DFT results

Li8N2Te (I41md, #109), arsenic replacing nitrogen, 1 in 8 by GGA-PBEsol => energy of substitution 0.04 eV
Ge2BiSbTe6 (Cm, #8) by r²SCAN => density of electronic states g(E) within roughly 0.4 eV on either side of the Fermi level 0.335 states/eV per atom
(100) Ba4PBiO surface (I4mm, #107), 7.7 Å film by r²SCAN => vacuum work function 2.53 eV
YInGa2Al2N6 (C2, #5) by DFT-LDA => hole effective mass (harmonic mean over directions) 1.161 m_0
Ta2Nb2Ru (I4/mmm), Ti substituting for Ta, 1 in 10 by HSE => density of electronic states g(E) within roughly 0.4 eV on either side of the Fermi level 0.514 states/eV per atom
La2AsSb (R-3m, #166), bismuth replacing antimony, 1 in 7 by OFR2 (remark: doubtful: it includes the strain energy of another functional's geometry) => energy of substitution 0.45 eV
Ti2NbMo3 (C2, #5), chromium replacing molybdenum (next to 6 Mo, 4 Nb and 4 Ti), 1 in 12 by SevenNet-0 (machine-learned potential) => energy of substitution 0.58 eV
(010) W2Mo surface (Cmcm, #63), 13.3 Å film by GGA-PBEsol => surface formation energy 3.38 J/m^2
Cu2Pd3O8 (Imm2, #44) by r²SCAN => ΔHf -0.43 eV per atom
KAuTe2 (P4/mbm, #127), arsenic replacing tellurium, 1 in 16 by GGA-PBEsol => total spin moment ms of the cell 1 μ_B, highest spin moment of any atom 0.262 μ_B
Y4Au3Al (Pmm2, #25) by MS-B86bl => density of electronic states g(E) within roughly 0.4 eV on either side of the Fermi level 0.820 states/eV per atom
Al2SeSCl2 (Pm, #6) by rev-vdW-DF2 => bulk modulus B 26 GPa
double perovskite Ca2OsInO6, neutral calcium-site vacancy, 40-atom cell, from the pure elements by DFT-LDA (remark: not the ground state; doubtful: it includes the strain energy of another functional's geometry) => formation energy E_f 6.54 eV
CaSc2Pd2 (P4/mbm, #127), neutral palladium interstitial, 30-atom cell by r²SCAN => density of electronic states g(E) within roughly 0.4 eV on either side of the Fermi level 0.736 states/eV per atom
VGa2Al8 (P-1, #2) by MS-B86bl (remark: doubtful: it includes the strain energy of another functional's geometry) => ΔHf -0.07 eV per atom
LuSb5TeO12 (P1, #1) by HSE06+D3 => theoretical band gap Eg 3.74 eV
Cd2Al8As7PS2 (Pm, #6) by MS0 => CBM effective mass 0.35 m_0
(11-20) Ba2SeTe surface (R-3m, #166), 14.3 Å film by r²SCAN => surface formation energy 0.60 J/m^2
VPd (Pnma), (110) surface, 7.9 Å film by GGA-PBEsol => density of electronic states g(E) within roughly 0.2 eV on either side of the Fermi level 1.256 states/eV per atom
TaWS3Se (P1, #1), phosphorus replacing selenium (next to 2 Ta and 1 W), 1 in 4 by r2SCAN+D3(BJ) => energy of substitution 1.60 eV
(10-10) Fe6SiGe2 surface (P-62m, #189), 11.2 Å film by GGA-PBEsol => density of electronic states g(E) within roughly 0.2 eV on either side of the Fermi level 0.765 states/eV per atom, spin polarization around the Fermi energy -58.74 %, highest spin moment of any atom 2.502 μ_B
(010) MoPd5 surface (Cmmm, #65), 5.8 Å film by r²SCAN => surface formation energy 1.52 J/m^2
Ti6Ir7Al16 (Fm-3m, #225), tantalum replacing titanium, 1 in 6 by AM05 => density of electronic states g(E) within roughly 0.4 eV on either side of the Fermi level 0.464 states/eV per atom
SrTiO3 (Imma, #74), nickel replacing titanium, 1 in 6 by r2SCAN+rVV10 => energy of substitution 8.09 eV
hexagonal BaBr2 (P-62m), (10-10) surface, 21.9 Å film by r²SCAN => CBM depth below vacuum 2.49 eV
Mo2NbVSe8 (Pmm2, #25) by r2SCAN+D3(BJ) => crystal density 6.447 g/cc, mean nearest-neighbour distance 2.522 angstrom, cell parameter a 3.345 angstrom, unit-cell edge length b 12.79 angstrom, c lattice constant 5.825 angstrom, mean nearest-neighbour (NN) distance of vanadium for a coordination number of 6 2.497 angstrom
Pt2Cu2Al (R-3m, #166), neutral copper-site vacancy, 35-atom cell, from the pure elements by r²SCAN => formation energy E_f 1.12 eV
CuAg3Sb4S8 (Pm, #6) by DFT-LDA => hole effective mass (harmonic mean over directions) 1.629 m_0
YNi4Zn8 (C2/m, #12), neutral zinc on the nickel site, 26-atom cell, from the pure elements by GGA-PBEsol => formation energy E_f 0.32 eV
Ra2SrPo3 (P-3m1), (10-10) surface, 4.4 Å film by HISS => CBM depth below vacuum 4.04 eV
ScInAl4N6 (Cm, #8) by SCAN (remark: doubtful: it includes the strain energy of another functional's geometry) => ΔHf -1.38 eV per atom
CuAsO2, free-standing 2D crystal by GGA-PBEsol => CBM depth below vacuum 2.54 eV